{"compound": "CdMgTe3Zn", "space_group": "Imm2, #44", "method": "DFT-LDA", "theoretical band-gap energy [eV]": 1.04}
{"compound": "CaLa3Pd12", "space_group": "P4/mmm, #123", "system": "neutral Pd monovacancy (site 5 of 5), 32-atom cell, from the pure elements", "method": "PET-OMat-S (machine-learned potential)", "formation energy E_f [eV]": 1.11}
{"compound": "Mo4V3", "space_group": "I4/mmm, #139", "system": "(100) face, 6.1 Å film", "method": "HSE", "theoretical band-gap energy [eV]": 0.00}
{"compound": "BiLuO2", "space_group": "R-3m, #166", "system": "(11-20) face, 3.4 Å film", "method": "GGA-PBEsol", "theoretical band-gap energy [eV]": 0.00}
{"compound": "dimolybdenum carbide (Mo2C)", "space_group": "P-31m, #162", "system": "Mo-site Au, 16.7% Au", "method": "r²SCAN", "DOS within ~0.4 eV of EF [states/eV per atom]": 0.488}
{"compound": "C3Nb2Y2", "space_group": "P-1, #2", "system": "neutral C monovacancy (next to 3 Nb and 3 Y), 35-atom cell", "method": "optB88-vdW", "DOS within ~0.4 eV of EF [states/eV per atom]": 0.523}
{"compound": "GeHf2Si", "space_group": "P4/mmm, #123", "method": "MS2", "DOS within ~0.4 eV of EF [states/eV per atom]": 0.277}
{"compound": "HfTi2VSi8", "space_group": "P1", "system": "neutral V-on-Si antisite (next to 2 Hf, 2 Si and 4 Ti), 36-atom cell", "method": "HSE", "DOS within ~0.4 eV of EF [states/eV per atom]": 0.270}
{"compound": "Ag4AuIn", "space_group": "C2/m, #12", "system": "(100) face, 4.3 Å film", "method": "GGA-PBEsol", "surface energy γ [J m-2]": 1.10}
{"compound": "zinc indium selenide (ZnIn2Se4)", "space_group": "P3m1, #156", "system": "two-dimensional structure, 1 layer", "method": "DFT-LDA", "remark": "doubtful", "vacuum work function [eV]": 6.49}
{"compound": "Al2CMo3", "space_group": "P4_132, #213", "system": "Al-site Si, 1 in 8", "method": "GGA-PBEsol", "substitutional energy [eV]": -0.12}
{"compound": "ZnO2", "space_group": "Pa-3", "system": "(110) surface, 8.6 Å film", "method": "mTASK", "conduction band minimum below the vacuum level [eV]": 2.18}